TaN(100) (cubic, clean, distorted), surface Ta atom (bonded to 5 N, and to O of the adsorbate; 0.6 Å below the adsorbate-free surface's top heavy atom; one of 2 alike) beside reacted HCOOH (split into CHO2 (on Ta) and H (on N)), coverage = 0.65/nm2 by PBEsol ΔSCF on r2SCAN+rVV10 geometries (remark: its lab check passed, but had no case like this; the thin slab distorts; the surface is metastable, as it has a lower form; the slab is probably too thin, so it may be 0.4 eV off; its calibration, in a metal, may not carry over; other products may be lower) → Fermi-referenced Ta 4f7/2 XPS binding energy calibrated to a single measured peak 23.87 eV
adsorbate-free Ta(110), surface Ta atom (bonded to 10 Ta, and to 2 C and 2 O of the adsorbate; level with the adsorbate-free surface's top heavy atom) beside the adsorbed product of the step Ru(dmbd)(CO)3 → Ru(dmbd)(CO)2* + CO* (dmbd = 2,3-dimethylbutadiene), coverage = 0.81/nm2 by RPBE ΔSCF on r2SCAN+rVV10 geometries (remark: its lab check passed, but had no case like this; the product may have lower forms) → Fermi-referenced Ta 4f7/2 XPS binding energy calibrated to a single measured peak 22.35 eV, Ta 4f7/2 binding energy shift relative to the substrate peak 0.78 eV